When InGa$_6$P$_3$As$_4$ in P1, No. 1 is calculated with evGW@r2SCAN, the calculated largest energy gap near the Fermi level is 1.518 eV and the calculated occupied-unoccupied gap is 1.518 eV.

We ran DFT (r2SCAN) on the point defect Sr$_{K}$ (site 1 of 2) in K$_2$ScTlI$_6$ in R3, No. 146 (1 in every 8 substituted) and found that its calculated largest energy gap near the Fermi level is 2.506 eV and its calculated occupied-unoccupied gap is 0.000 eV.

We ran MS-PBEl on the neutral point defect v$_{O}$ in laurionite-type BaHOCl (32-atom supercell) and found that its calculated largest energy gap near the Fermi level is 4.949 eV and its calculated occupied-unoccupied gap is 4.949 eV.

When the point defect Na$_{Li}$ in LiFeSiO$_4$ in Pc, No. 7 (1 in every 4 substituted) is calculated with hybrid DFT (HSE06), the calculated largest energy gap near the Fermi level is 4.269 eV, the calculated occupied-unoccupied gap is 4.269 eV, the total spin magnetic moment of the cell is 20 Bohr magnetons and the largest on-site spin moment is 4.013 Bohr magnetons.

We ran B1WC on the point defect Sb$_{N}$ in wurtzite InN (1 in every 18 substituted) (remark: doubtful: the run may have ended in a false, metastable or unconverged electronic or spin state) and found that its calculated largest energy gap near the Fermi level is 0.335 eV and its calculated occupied-unoccupied gap is 0.335 eV. Experiment gives undoped InN (P63mc) a band gap of 0.67 eV (direct).

When the point defect Zn$_{Al}$ in YAlO$_3$ in Pnma, No. 62 (1 in every 8 substituted) is calculated with DFT-PBEsol, the calculated largest energy gap near the Fermi level is 5.432 eV and the calculated occupied-unoccupied gap is 0.000 eV.

When Al substituting for In in wolframite InTaO4 in P2/c (1 in 8) is calculated with DFT (r2SCAN) (remark: doubtful: the cell isn't fully relaxed), the calculated largest energy gap near the Fermi level is 4.247 eV and the calculated occupied-unoccupied gap is 4.247 eV.

When the point defect Bi$_{Ge}$ (site 1 of 3) in Ge$_5$Si$_7$ in P2, No. 3 (1 in every 10 substituted) is calculated with DFT (r2SCAN), the calculated largest energy gap near the Fermi level is 0.279 eV and the calculated occupied-unoccupied gap is 0.000 eV.

We ran DFT-PBEsol on the point defect N$_{O}$ (site 2 of 8) in SiO$_2$ in C2/m, No. 12 (1 in every 24 substituted) and found that its calculated largest energy gap near the Fermi level is 4.015 eV and its calculated occupied-unoccupied gap is 0.483 eV. Experimentally, undoped SiO2 (phase not stated) has a band gap of 9.0 eV (300 K).

We ran hybrid DFT (HSE06) on a neutral O vacancy (3-fold site) in NaAgN2O4 in Fdd2 (32-atom cell) and found that its calculated largest energy gap near the Fermi level is 2.283 eV, its calculated occupied-unoccupied gap is 2.283 eV, its total spin magnetic moment of the cell is 2 Bohr magnetons and its largest on-site spin moment is 0.802 Bohr magnetons.

We ran optB86b-vdW on the neutral point defect Sb$_{Ga}$ in GaAl$_2$P$_2$Sb in Imm2, No. 44 (30-atom supercell) and found that its calculated largest energy gap near the Fermi level is 0.355 eV and its calculated occupied-unoccupied gap is 0.355 eV.

We ran DFT (LDA) on Zn4P6N12Se in I-43m and found that its calculated largest energy gap near the Fermi level is 4.263 eV and its calculated occupied-unoccupied gap is 4.263 eV.

When the point defect Bi$_{Sn}$ in Cs$_2$Au$_2$SnS$_4$ in C2/c, No. 15 (1 in every 4 substituted) is calculated with evGW0@r2SCAN, the calculated largest energy gap near the Fermi level is 1.435 eV and the calculated occupied-unoccupied gap is 1.327 eV.

We ran DD-r2SCANH on the point defect K$_{Sc}$ in thortveitite (Sc$_2$Si$_2$O$_7$) (1 in every 6 substituted) and found that its calculated largest energy gap near the Fermi level is 5.677 eV, its total spin magnetic moment of the cell is 2 Bohr magnetons and its largest on-site spin moment is 0.335 Bohr magnetons.

We ran DFT (r2SCAN) on the point defect Co$_{Al}$ in AlPS$_3$Se in P1, No. 1 (1 in every 6 substituted) and found that its calculated largest energy gap near the Fermi level is 0.678 eV and its calculated occupied-unoccupied gap is 0.446 eV.

We ran evGW0@PBEsol on InGa3P3As in Pm and found that its calculated largest energy gap near the Fermi level is 1.564 eV and its calculated occupied-unoccupied gap is 1.564 eV.